Simulation summary

According to r²SCAN, the La-Ni-Al compound La$_3$Ni$_2$Al$_7$ (R$\bar{3}$m, no. 166) has an avg. Bader charge (La) of 1.16 e, an avg. Bader charge (Ni) of -2.24 e and an avg. Bader charge (Al) of 0.14 e. At the r²SCAN level, the Cr-Fe compound CrFe$_2$ (P$\bar{3}$m1, no. 164) shows a small-sphere absorption in water over the 400–700 nm range of 8.9 μm²/μm³ and a small-sphere absorption in water over the 700–1350 nm range of 4.1 μm²/μm³.